Calculated properties

1. MgLa3Fe (space group Pm-3m): PBEsol+DMFT largest long-lived d-shell local moment in the paramagnetic state 0.277 Bohr magnetons, largest equal-time local magnetic moment of any d shell 1.746 Bohr magnetons, quasiparticle mass enhancement 1.111
2. ordered Nb0.125Ta0.875 (space group P4/mmm): PBEsol+DMFT largest long-lived d-shell local moment in the paramagnetic state 0.139 Bohr magnetons, largest equal-time local magnetic moment of any d shell 1.732 Bohr magnetons, quasiparticle mass enhancement 1.015
3. HfZrNi2Si4 (space group P4mm): PBEsol+DMFT largest long-lived d-shell local moment in the paramagnetic state 0.084 Bohr magnetons, largest equal-time local magnetic moment of any d shell 0.992 Bohr magnetons, quasiparticle mass enhancement 1.143
4. ReNi5Al (space group P4/mmm), on the lattice of MnNi5Al: PBEsol+DMFT largest long-lived d-shell local moment in the paramagnetic state 0.089 Bohr magnetons, largest equal-time local magnetic moment of any d shell 1.055 Bohr magnetons, quasiparticle mass enhancement 1.214
5. CrPd2Ag (space group P4/mmm): PBEsol+DMFT largest long-lived d-shell local moment in the paramagnetic state 4.297 Bohr magnetons, largest equal-time local magnetic moment of any d shell 4.391 Bohr magnetons
6. Ti6Sb2O (space group C2/m): PBEsol+DMFT largest long-lived d-shell local moment in the paramagnetic state 0.252 Bohr magnetons, largest equal-time local magnetic moment of any d shell 1.702 Bohr magnetons, quasiparticle mass enhancement 1.313
7. D019 V3Sn: PBEsol+DMFT largest long-lived d-shell local moment in the paramagnetic state 0.412 Bohr magnetons, largest equal-time local magnetic moment of any d shell 1.912 Bohr magnetons, quasiparticle mass enhancement 1.458
8. Pt2NiAl3 (space group P-4m2): PBEsol+DMFT largest long-lived d-shell local moment in the paramagnetic state 0.158 Bohr magnetons, largest equal-time local magnetic moment of any d shell 1.040 Bohr magnetons, quasiparticle mass enhancement 1.313